B at the Σ13 (320)[001] symmetric tilt grain boundary in fcc Cu, one solute atom per 0.69 nm² by r²SCAN (remark: not checked against measurements) => E(solute at its most stable site on either fracture surface) − E(solute on an interstitial site in bulk Cu) -1.07 eV